First-principles data

amorphous In-Ga-Zn oxide (In:Ga:Zn = 3:2:1), In atom (neighbours O at 2.02, 2.03, 2.06 and 2.14 Å; nearest metal In at 3.22 Å; 2.37 Å from the defect) at an O vacancy (charge +2; the missing O was bonded to 4 In; nearest metals In at 2.2 Å, In at 2.4 Å, In at 2.5 Å, In at 2.5 Å and In at 3.0 Å)
functional: r2SCAN
remark: such values missed their lab check, which had only other elements; a learned potential made the glass
¹¹⁵In nuclear quadrupole coupling constant (C_Q): 311 MHz
EFG asymmetry parameter η: 0.85

SiH3CH3* → CH3* + SiH3* on C54-TiSi2(111) (Si-terminated) with 17.6 Ti/nm² preadsorbed, 1.36 nm² cell
functional: rev-vdW-DF2
remark: this method missed its lab check on clean surfaces' barriers; the program warned about an electronic state; an adsorbed state may be short-lived; the barrier may be far too high, as the path may not begin at the reactant's lowest pose; the path may rise further; only an estimate, as no saddle converged; further bonds break past the saddle
E_a of the reverse step, with the products adsorbed apart as the reference: 2.22 eV

cobalt silicide (CoSi2) in Fm-3m, cubic, interstitial niobium diffusion
functional: r2SCAN
q_Bader(Nb) at the transition state: 0.81 e
Nb magnetic moment at the saddle point: 0 Bohr magnetons
saddle-point relaxation volume: 16.7 Å³
closest Nb-Si contact in the saddle-point configuration: 2.39 angstrom
closest Nb-Co contact in the saddle-point configuration: 2.83 angstrom

a bilayer of MoSSe (Se-Mo-S from the bottom) on MoSSe (S-Mo-Se from the bottom) midway between AbA BcB and AbA CaC stacking, at -4% biaxial strain, sites lettered from the bottom, anions in capitals
functional: r²SCAN+rVV10
remark: not checked against measurements
ΔE relative to AbA BcB stacking: 10.81 meV per unit cell
distance from the top atomic plane of the lower layer to the bottom atomic plane of the upper layer: 3.464 angstrom

monoclinic HfO2, tin incorporated on the hafnium sublattice next to aluminum incorporated on the hafnium sublattice (Sn_Hf–Al_Hf), in its lowest form at each charge
functional: DD-r²SCAN
remark: not checked against measurements
lowest eigenvalue of the elastic dipole tensor in charge state -3, with the Fermi level at the VBM (positive for lattice expansion): 1.5 eV
second-largest principal value of the elastic dipole tensor P_ij at q = -3 with the Fermi level at the valence band edge (positive sign for expansion): 14.4 eV
elastic dipole tensor, max. principal value (q = -3, E_F at VBM, > 0 for expansion): 30.2 eV

SnF4(001) surface, ligand transfer F* + GeCl4 → Cl* + GeFCl3, which hands Cl to a top Sn atom (originally bonded to 6 F), 1.65 nm² cell
functional: rev-vdW-DF2//r²SCAN+rVV10
remark: not checked against measurements
adsorption energy E_ads prior to reaction, with negative values for exothermic adsorption: -0.26 eV
ΔE_r from isolated reactants to desorbed products: -0.21 eV
reaction energy before product desorption, relative to the separated reactants: -0.58 eV
product desorption energy: 0.36 eV

rhombohedral LaAlO3 in R-3c, rhombohedral, erbium incorporated on the lanthanum sublattice (Er_La), with chemical potentials relative to the elements of 0 eV for Er and 0 eV for La
functional: r²SCAN with HSE06 band edges
remark: the guest's 4f shell is frozen; not checked against measurements
E_form at the VBM (q = 0): 0.50 eV
defect formation energy with E_F halfway between the VBM and CBM: 0.50 eV

Mo(C6H6)2(a) → Mo(C6H6)(a) + C6H6(a) on hydrogen-precovered molybdenum (110) at 11.4 H nm⁻², 1.75 nm² cell
functional: harmonic transition-state theory on rev-vdW-DF2
remark: this method missed its lab check on clean surfaces' barriers; any barrier to entering the layer is left out; DFT didn't follow the whole path; may be too fast, as any rise to the separated fragments isn't counted
log10 γ (reaction probability per gas-phase collision with the surface, no blocking by the layer, 300 °C): -0.1

indium gallium oxide (amorphous, 3 In per 1 Ga), In atom (bonded to 5 O; 3.73 Å from the defect) at interstitial H (charge -1; as a hydroxyl; nearest metals In at 2.3 Å, In at 2.4 Å, In at 2.7 Å, In at 2.9 Å and In at 2.9 Å)
functional: r2SCAN
remark: such values missed their lab check, which had only other elements; a learned potential made the glass; metals trap two of the electrons, and in HSE06 such forms are almost never as stable as charge +1
¹¹⁵In nuclear quadrupole coupling constant (C_Q): 285 MHz
EFG asymmetry parameter η: 0.58

the aqueous cleavage of the Ta-O bond of TaO(OH)2-OTaO(OH)2 (a cluster model of Ta2O5) by H3PO4, 4 further explicit waters, etchant at 1 mol/L, an alternative to the lowest path found, a path on which the metal first binds the new group
functional: r²SCAN-D4/SMD//B3LYP-D4
remark: this method missed its lab check; the vibrations don't confirm a saddle; the metal has fewer neighbors than in many solids, so may react far more easily than its film; the metal may hold too few waters; ωB97M-V's barriers on metals are below measured ones; forms with a further bridge, which can be much lower, were left out
Gibbs free energy barrier at 25 °C (largest rise from the reactants or any preceding minimum): 61.9 kJ mol⁻¹

BN in F-43m, cubic, carbon incorporated on the nitrogen sublattice next to carbon incorporated on the boron sublattice (C_N–C_B), charge 0, C3v symmetry
functional: HSE06 at r²SCAN's lattice
C–C bond length at the defect: 1.498 angstrom

MgSiO3 (amorphous), one Kr atom, at one cell's lowest site, centred 2.3 Å from the nearest atom of the undisturbed glass, closest contact Kr to O 2.71 Å
functional: r²SCAN on r²SCAN+rVV10 geometries
remark: not checked against measurements; a learned potential made the glass
binding energy of the dissolved species in the host (free gas as zero, negative if bound): 1.45 eV

TiO2 (anatase, (101) surface, no adsorbates), ordered monolayer of the carboxylic acid C7H5F9O2 (R-COOH → RCOO* + H*, R = 1H,1H,2H,2H-perfluorohexyl, H* on a surface anion), 3.45 molecules per nm², 2 per cell
functional: rev-vdW-DF2
remark: not checked against measurements
monolayer formation energy per molecule from the uncoated substrate and the vapor (negative values favorable): -1.64 eV
reaction energy per unit area relative to the uncoated surface and gas-phase molecules (negative = favorable): -5.7 eV/nm²

gallium nitride (GaN) in P63mc, hexagonal, Be substituting for Ga at an a-type threading edge dislocation (TED), Burgers vector 1/3⟨11-20⟩, line along [0001], glide plane (1-100), core structure: 5/7 ring, one defect per 10.4 Å of line
functional: r2SCAN
d_min(Be–X) in bulk, X = any neighboring atom, charge state -1: 1.83 angstrom
Löwdin atomic charge on Be in the bulk (q = -1): 1.56 e

Si(100)-2×1 slab with the dangling bond of every dimer atom saturated by one H, reaction Si-H* + AlCl3 → Si-Cl* + AlHCl2 (ligand's swap with surface hydrogen), 1.18 nm² cell
functional: HSE06-D3(BJ)//r²SCAN+rVV10 with a CCSD(T) cluster correction
remark: not checked against measurements
activation energy from the adsorbed state: 0.96 eV
TS energy relative to isolated reactants: 0.15 eV
activation barrier for the reverse reaction, starting from the adsorbed products: 0.50 eV
overall ΔE‡ including the desorption step (greatest rise from any state to any that follows it): 1.39 eV

zinc indium gallium oxide (ZnInGaO4) in R3m, rhombohedral, lead incorporated on the indium sublattice (Pb_In), ordered model, charge +1
functional: HSE06
distance between Pb and its 6 nearest O neighbours: 2.18 angstrom
harmonic lead–oxygen stretch constant for the 6 closest oxygen atoms: 6.0 eV/Å²

amorphous indium gallium zinc oxide with an atomic ratio of In:Ga:Zn = 1:3:2, Zn atom (bonded to 5 O; 2.43 Å from the defect) at interstitial H (charge -1; as a hydroxyl; nearest metals Ga at 2.4 Å, Zn at 2.4 Å, In at 2.7 Å, Ga at 3.0 Å and Ga at 3.0 Å)
functional: r2SCAN
remark: such values missed their lab check; a learned potential made the glass; metals trap two of the electrons, and in HSE06 such forms are almost never as stable as charge +1
nuclear quadrupole coupling constant C_Q of ⁶⁷Zn: 15.7 MHz
EFG asymmetry parameter η: 0.06

H-elimination step cyclo[CCHCHCHCH]* → cyclo[CCCHCHCH]* + H* on an Ir(100) slab
functional: rev-vdW-DF2
d(C–H) at the transition state for the bond being cleaved: 1.51 angstrom
ν_imag of the transition state (magnitude, slab frozen): 792 1/cm
q_ads(TS), net Bader charge: -0.34 e
E_ZPE(TS) − E_ZPE(IS): -0.13 eV

baddeleyite (ZrO2), molybdenum incorporated on the zirconium sublattice (Mo_Zr), in its lowest form at each charge
functional: r2SCAN
remark: the supercell may bias an open shell's anisotropy; not checked against measurements
strain derivative of the formation energy in charge state 0 under tensile biaxial strain in the (001) plane: 47 meV/%
dE_f/dε (uniaxial stress ∥ [100], tensile ε > 0, q = 0): 9 meV/%

tungsten carbide (W2C) in P-31m, trigonal, fluorine trapped by the tungsten vacancy
functional: r²SCAN+rVV10 on rescaled r²SCAN geometries
remark: not checked against measurements
log10 of the vacancy-to-host-atom ratio at which half of the fluorine is trapped at 100 °C: -26.8
log10 of the vacancy-to-host-atom ratio at which half of the fluorine is trapped at 400 °C: -14.9
log10 of the vacancy-to-host-atom ratio at which half of the fluorine is trapped at 800 °C: -9.4

Co(iPr-dad) adsorbed on Co/Si-terminated CoSi(100) precovered with 15.4 Si per nm², 1.56 nm² cell, iPr-dad: 1,4-diisopropyl-1,4-diazabutadiene
functional: RPBE//rev-vdW-DF2
remark: the same calculation in rev-vdW-DF2 missed its lab check on clean surfaces; the surface itself rearranges; the layer rearranges into a higher form than its reference, and a lower one may exist; the layer is metastable
E_form using solid Co and CH4, NH3 and H2 gases as references: 8.08 eV
change in adsorbate binding energy from the clean surface (positive = weakened, negative = strengthened): -1.14 eV

amorphous In-Ga oxide (In:Ga = 2:1), O atom (bonded to 2 In and 1 Ga; 2.98 Å from the defect) at an O vacancy holding one H (charge -1; as H on metal; the missing O was bonded to 2 In and 1 Ga; nearest metals Ga at 1.8 Å, In at 2.0 Å, In at 2.4 Å, In at 3.4 Å and In at 3.5 Å)
functional: r2SCAN
remark: such values missed their lab check; a learned potential made the glass; it may ionize in a larger cell; metals trap two of the electrons, and in HSE06 such forms are almost never as stable as charge +1; includes a lasting rearrangement of the glass
¹⁷O quadrupolar coupling constant C_Q: 3.87 MHz
EFG asymmetry parameter η: 0.40

amorphous In-Ga oxide (In:Ga = 1:5), O atom (bonded to 1 In and 2 Ga at 1.79 to 2.34 Å), defect-free, quenched sample 8
functional: HSE06 on r²SCAN geometries
remark: such values missed their lab check; a learned potential made the glass
¹⁷O quadrupolar coupling constant C_Q: 5.41 MHz

clean W(110), surface W atom (bonded to 10 W, and to C and Ni of the adsorbate; level with the adsorbate-free surface's top heavy atom; one of 2 alike) beside the adsorbed product of the step Ni(CO)4 → Ni(CO)3* + CO*, coverage 0.88 per nm²
functional: PBEsol ΔSCF on r²SCAN+rVV10 geometries
remark: its lab check passed, but had no case like this; the product may have lower forms
W 4f7/2 core-level binding energy relative to E_F (calibrated against one experimental peak): 31.17 eV
W 4f7/2 relative binding energy (substrate line set to zero): -0.22 eV

V solute at the (11-22)[1-100] symmetrical tilt grain boundary in hcp Ru, substituting for Ru 2.3 Å from the boundary plane, one solute atom per 0.95 nm²
functional: r2SCAN
remark: this method missed its lab check
segregation energy from substitutional solution in bulk ruthenium (negative when the solute is bound): -0.07 eV

one Si atom on isolated graphene with one C6 ring removed and the dangling bonds of its 6 rim carbons each saturated by one F, at the transition state for passing through
functional: r²SCAN+rVV10
distance from the midplane of the sheet: 1.54 angstrom
Bader charge on Si: 1.61 e
magnetic moment in the PAW sphere of Si: 0.00 Bohr magnetons
closest Si···C contact distance between guest and sheet: 1.87 angstrom
closest Si···F contact distance between guest and sheet: 1.91 angstrom
maximum displacement of the membrane atoms: 0.89 angstrom

Q³ α-cristobalite SiO2(101) surface (4.9 SiOH nm⁻²), band of the umbrella of CH3 bonded to Si (3 modes per cell) at the reacting site before the step O-SiMe3* + SiH2Cl2 → O-SiH2Cl* + SiMe3Cl (earlier: SiMe3(NMe2) binds at O-H and loses NMe2 as HNMe2), 1.6 nm² cell
functional: PBEsol
remark: not checked against measurements
IR intensity per cell with the field normal to the surface: 21 km/mol

ordered Mg0.5Zn0.5O in Pmc21, orthorhombic, hydrogen incorporated on the oxygen sublattice (H_O), an ordered alloy, on the 2a site with 2 Mg + 2 Zn neighbours at a mean 1.98 Å, with the pure elements as reservoirs
functional: rev-vdW-DF2 with HSE06 band edges
remark: not checked against measurements
defect formation energy with E_F halfway between the VBM and CBM: 3.43 eV
equilibrium charge state for a mid-gap Fermi level: 1 e

a-ZrF4, top Zr atom (originally bonded to 6 F) carrying 2 NH3, 1.39 nm² cell
functional: r²SCAN+rVV10
remark: one site of one small amorphous model
Bader charge of the Zr atom: 2.84 e
total Bader charge of the ligands: 0.27 e
Δz of the Zr atom (positive outward): -0.05 angstrom
shortest bond length between the Zr atom and the surface: 2.10 angstrom
residual coordination number of the Zr atom to the surface: 5

amorphous indium gallium zinc oxide with an atomic ratio of In:Ga:Zn = 5:1:6, O atom (bonded to 3 In and 1 Zn; 2.92 Å from the defect) at an O vacancy holding one H (charge +1; as H on metal; the missing O was bonded to 3 In and 1 Zn; nearest metals Zn at 2.0 Å, In at 2.3 Å, In at 2.4 Å, In at 2.8 Å and In at 2.8 Å)
functional: r2SCAN
remark: not checked against measurements; a learned potential made the glass; without the cell's charged background, about 0.2 eV higher per unit of positive charge; with the core hole its sign may differ
initial-state ΔBE(O 1s) vs. the O mean in the defect-free film: 0.18 eV
O 1s binding energy shift without final-state effects, relative to the same atom in the absence of the defect: 0.19 eV

short-circuited TiN(111)/Hf0.5Zr0.5O2(001)/TiN(111) capacitor with a polar Pca2_1 film and Ti-terminated electrodes, 8 cation planes thick, ordered alloy, rock-salt TiN strained to fit the film, abrupt single-domain model, polarization counted from cubic fluorite, with 1/2 F added for each outermost cation at its top interface, at the bottom electrode
functional: r²SCAN+rVV10
remark: this method missed its lab check; sensitive to spin; includes any change in the interface's bonding
n-type SBH difference between polarization states (away from minus toward the electrode): 0.54 eV
λ_eff of the electrode/film interface: 0.046 angstrom

tetragonal PbTiO3 in P4mm, Ag on Ti's site
functional: HSE06
remark: this charge state isn't settled
distance between Ag and its nearest neighbor O in the +3 charge state: 1.95 angstrom
Ag off-site displacement, q = +3: 0.28 angstrom
distance between Ag and its nearest neighbor O in the +1 charge state: 1.99 angstrom
Ag off-site displacement, q = +1: 0.24 angstrom
distance between Ag and its nearest neighbor O in the -1 charge state: 1.98 angstrom
Ag off-site displacement, q = -1: 0.21 angstrom